Computed values

HSE06 gives amorphous Si83Al12Ta5 oxide (remark: a learned potential made the glass) a computed band gap including tail states of 5.438 eV.

HSE06 gives amorphous Si56Al44 oxynitride with 39% N (remark: a learned potential made the glass) a computed band gap including tail states of 4.428 eV.

r2SCAN gives amorphous Si0.69Al0.31O1.252N0.395 (remark: a learned potential made the glass) a computed band gap including tail states of 3.853 eV.

HSE06 predicts that amorphous Si0.54La0.46O0.904N0.578 (remark: a learned potential made the glass) has a computed band gap including tail states of 4.077 eV.

HSE06 predicts that amorphous Si45Y26Mg20Ti9 oxide (remark: a learned potential made the glass) has a computed band gap including tail states of 4.773 eV.

HSE06 predicts that amorphous Si60Al32Y8 oxynitride with 10% N (remark: a learned potential made the glass) has a computed band gap including tail states of 4.625 eV.

r2SCAN predicts that amorphous Si70Y25Sr5 oxide (remark: a learned potential made the glass) has a computed band gap including tail states of 4.860 eV.

HSE06 predicts that amorphous (Al2O3)0.484(SiO2)0.333(Y2O3)0.103(TiO2)0.079 (remark: a learned potential made the glass) has a computed band gap including tail states of 5.119 eV.

HSE06 predicts that amorphous Si0.46Al0.38Sc0.16O1.195N0.357 (remark: a learned potential made the glass) has a computed band gap including tail states of 4.491 eV.

HSE06 predicts that amorphous (Y2O3)0.305(SiO2)0.582(Al2O3)0.113 (remark: a learned potential made the glass) has a computed band gap including tail states of 5.841 eV.

HSE06 gives amorphous Si0.78Mg0.14Y0.08O0.968N0.568 (remark: a learned potential made the glass) a computed band gap including tail states of 4.371 eV.

r2SCAN gives amorphous La0.58Si0.42O1.466N0.163 (remark: a learned potential made the glass) a computed band gap including tail states of 3.505 eV.

r2SCAN gives amorphous Si0.57Mg0.43O0.903N0.445 (remark: a learned potential made the glass) a computed band gap including tail states of 3.256 eV.

HSE06 gives amorphous (SiO2)0.667(Y2O3)0.273(Al2O3)0.06 (remark: a learned potential made the glass) a computed band gap including tail states of 5.677 eV.

r2SCAN predicts that amorphous (SiO2)0.717(MgO)0.196(La2O3)0.087 (remark: a learned potential made the glass) has a computed band gap including tail states of 4.478 eV.

HSE06 predicts that amorphous Si0.82Y0.18O1.663N0.164 (remark: a learned potential made the glass) has a computed band gap including tail states of 4.584 eV.